YBS3 (Pna21)
functional: HSEsol
formation enthalpy: -1.40 eV per atom

LiNdO2 (I-4m2)
functional: DFT (r2SCAN)
mean atomic volume: 12.4 Å^3/atom

YMoI4Br2 (C2)
functional: r²SCAN+rVV10
remark: the magnetic order is undecided
energy change from FM to the most stable non-FM ordering: -8 meV per magnetic atom

BaMg(BF4)F3 (R-3)
functional: DD-r²SCANH with spin-orbit coupling
computed VBM–CBM gap: 13.82 eV

Hf2TcOs (P4/mmm)
functional: DFT (r2SCAN)
magnetization M: 0.00 μB per atom

BaAuSn (P63/mmc)
functional: DFT (r2SCAN)
magnetization M: 0.10 μB per atom

NaCoS2 (I4/mcm)
functional: DFT (r2SCAN)
largest site-resolved magnetic moment: 2.31 μ_B
magnetization: 0.00 T
magnitude of the spin polarisation P at the Fermi energy: 0.0 %
energy change from FM to the most stable non-FM ordering: -182 meV per magnetic atom

Ba2CuWO6 (C2/c)
functional: DFT (r2SCAN)
current spin polarization along the optimal direction: 0.0 %
max. AM spin splitting: 0.00 eV
average altermagnetic (AM) splitting of opposite-spin bands: 0.000 eV
altermagnetic (AM) stabilisation energy ΔE = min(E_non-AM) − min(EAM): -0.5 meV per magnetic atom

YNiIn (P-62m)
functional: DFT (r2SCAN)
compression modulus: 93 GPa

Zr3Te2S4 (P3m1)
functional: r²SCAN+rVV10
formation enthalpy: -1.54 eV per atom

CsCuCoF6 (C2/c)
functional: a test of r²SCAN+U's magnetic order (no splitting calculated)
mean altermagnetic spin-splitting energy calculated with the HSE06 hybrid functional: 0.000 eV

Re7Os2B3 (P-6m2)
functional: DFT (r2SCAN)
formation enthalpy: -0.19 eV per atom

Tl2NiMnCl6 (P4/mmm)
functional: r²SCAN+U+rVV10
theoretical density: 5.21 g cm⁻³
formation energy with respect to competing phases: 21 meV atom⁻¹

CaB2O4 (C2/c)
functional: r²SCAN+rVV10
compression modulus: 88 GPa

PdInSn (F-43m)
functional: DFT (r2SCAN)
compression modulus: 90 GPa

Li6ZnON2 (R-3m)
functional: hybrid DFT (HSE06)
magnetization M: 0.00 μB per atom